| Compound | Space group | Theory | Result |
|---|---|---|---|
| ordered SnSe0.75S0.25 | Pmn21, No. 31 | r2SCAN+rVV10 | field gradient Vzz (S) -1.31 ×10²¹ V/m²; field gradient's asymmetry (S) 0.89; quadrupole coupling size (S) 2.20 MHz; highest NQR line (S) 1.24 MHz |
| LiBa2AgH6 | Fm-3m, No. 225 | r²SCAN | theoretical band gap 1.58 eV |
| delta-Ti3Hg | Pm-3m | r²SCAN | wavelength (dip in reflectance) 460 nm; reflectance (dip in reflectance) 42 % |
| Zr5PtGa2 | I4/mcm, No. 140 | r²SCAN | formation energy -0.63 eV/atom |
| CrVO3 | P1, No. 1 | r2SCAN+U | magnetic moment 0.00 μB/atom |
| Sr2CoNbO6 | Fm-3m | r2SCAN+U | electron effective mass 0.61 m_e |
| Na2TlBiBr6 | R3, No. 146 | r2SCAN+rVV10 | field gradient Vzz (Tl) 4.22 ×10²¹ V/m²; field gradient's asymmetry (Tl) 0.00; field gradient Vzz (Bi) -1.50 ×10²¹ V/m²; field gradient's asymmetry (Bi) 0.00; quadrupole coupling size (Bi) 15.3 MHz; highest NQR line (Bi) 2.55 MHz |
| AgVF6 | R-3m, No. 166 | r²SCAN | formation energy -2.53 eV/atom |
| MnIn2TeO8 | Cmmm, No. 65 | r2SCAN+U | electron effective mass 4.80 m_e |
| Dy3SnC | Pm-3m, No. 221 | r²SCAN | bulk modulus 90 GPa |
| KCeCdCl6 | P-31c, No. 163 | r2SCAN+U | theoretical band gap 2.16 eV |
| Ta2MoPd | P4/mmm, No. 123 | r²SCAN | quadrupole coupling size (Mo) 3.01 MHz; highest NQR line (Mo) 0.903 MHz; field gradient Vzz (Pd) -5.70 ×10²¹ V/m²; field gradient's asymmetry (Pd) 0.00; quadrupole coupling size (Pd) 91.0 MHz; highest NQR line (Pd) 27.3 MHz |